compound, symmetry, case, functional, result
Mn2Al2Si, P4/nmm, "(001) surface, slab: large", the study of adsorption in BEEF-vdW (on RPBE's structures), Bayesian error estimate σ for the adsorption energy of hydrogen (BEEF-vdW) 0.08 eV; Bayesian error estimate σ for the adsorption energy of sulfur (BEEF-vdW) 0.14 eV; BEEF-vdW ensemble uncertainty in the adsorption energy difference between H and S 0.17 eV
Cs3Ir6Ge5Si (001) surface, Imm2, slab: large, the study of adsorption in BEEF-vdW (on RPBE's structures), Bayesian error estimate σ for the adsorption energy of hydrogen (BEEF-vdW) 0.09 eV; BEEF-vdW uncertainty in the adsorption energy of CO 0.25 eV; BEEF-vdW error estimate for the adsorption energy of H relative to that of CO 0.22 eV
Ti8ON3 (11-1) surface, C2/m, -, the study of adsorption in BEEF-vdW (on RPBE's structures), Bayesian error estimate σ for the adsorption energy of hydrogen (BEEF-vdW) 0.11 eV
MnTiN2 (001) surface, P4/nmm, slab: large, the study of adsorption in BEEF-vdW (on RPBE's structures), Bayesian error estimate σ for the adsorption energy of hydrogen (BEEF-vdW) 0.17 eV; BEEF-vdW uncertainty in the adsorption energy of OH 0.24 eV; BEEF-vdW error estimate for the adsorption energy of H relative to that of OH 0.32 eV
NiCo3Sn6Te6 (001) surface, P1, -, the study of adsorption in BEEF-vdW (on RPBE's structures), Bayesian error estimate σ for the adsorption energy of hydrogen (BEEF-vdW) 0.09 eV; Bayesian error estimate σ for the adsorption energy of oxygen (BEEF-vdW) 0.35 eV; BEEF-vdW ensemble uncertainty in the adsorption energy difference between H and O 0.32 eV
CoSn-type NiIn (0001) surface, -, slab: large, the study of adsorption in BEEF-vdW (on RPBE's structures), Bayesian error estimate σ for the adsorption energy of hydrogen (BEEF-vdW) 0.09 eV; Bayesian error estimate σ for the adsorption energy of sulfur (BEEF-vdW) 0.22 eV; BEEF-vdW ensemble uncertainty in the adsorption energy difference between H and S 0.17 eV
face-centered cubic platinum (111) surface, -, -, the study of adsorption in BEEF-vdW (on RPBE's structures), Bayesian error estimate σ for the adsorption energy of hydrogen (BEEF-vdW) 0.13 eV; BEEF-vdW uncertainty in the adsorption energy of CO 0.24 eV; BEEF-vdW error estimate for the adsorption energy of H relative to that of CO 0.15 eV
Ag4CrSn3Te8, R-3m, "(01-12) surface, slab: large", the study of adsorption in BEEF-vdW (on RPBE's structures), Bayesian error estimate σ for the adsorption energy of hydrogen (BEEF-vdW) 0.10 eV
HfTi2ZnGa6Al2 (113) surface, P4/mmm, slab: large, the study of adsorption in BEEF-vdW (on RPBE's structures), Bayesian error estimate σ for the adsorption energy of hydrogen (BEEF-vdW) 0.06 eV; Bayesian error estimate σ for the adsorption energy of nitrogen (BEEF-vdW) 0.34 eV; BEEF-vdW ensemble uncertainty in the adsorption energy difference between H and N 0.32 eV
Fe2Sb (001) surface, P4/nmm, slab: large, the study of adsorption in BEEF-vdW (on RPBE's structures), Bayesian error estimate σ for the adsorption energy of hydrogen (BEEF-vdW) 0.15 eV; Bayesian error estimate σ for the adsorption energy of chlorine (BEEF-vdW) 0.12 eV; BEEF-vdW ensemble uncertainty in the adsorption energy difference between H and Cl 0.13 eV
CoGa2 (111) surface, P4/mmm, slab: large, the study of adsorption in BEEF-vdW (on RPBE's structures), Bayesian error estimate σ for the adsorption energy of hydrogen (BEEF-vdW) 0.09 eV; Bayesian error estimate σ for the adsorption energy of sulfur (BEEF-vdW) 0.22 eV; BEEF-vdW ensemble uncertainty in the adsorption energy difference between H and S 0.23 eV
CaCu9In2 (001) surface, P4/mbm, -, the study of adsorption in BEEF-vdW (on RPBE's structures), Bayesian error estimate σ for the adsorption energy of hydrogen (BEEF-vdW) 0.11 eV